Computed values

Q: What does DFT (PBE) give for monoclinic Nb2O8TaV [P2/m, monoclinic] (under uniaxial strain of +1% in the [100] direction)?
A: The lattice constant a is 4.891 Å, the lattice constant b is 2.954 Å, the lattice constant c is 9.657 Å, the density is 6.495 g/cm³, the mean distance to the nearest neighbour is 1.979 Å and the shortest distance from V to its first shell of neighbours is 1.980 Å.

Task: estimate the DFT (PBEsol) result for Pt3NiGeSi3 [Pm] (+1% uniaxial strain along [100]).
Answer: lattice constant a 5.545 Å, lattice constant b 3.551 Å, lattice constant c 5.890 Å, density 11.47 g/cm³, mean distance to the nearest neighbour 2.381 Å and shortest distance from Ge to its first shell of neighbours 2.384 Å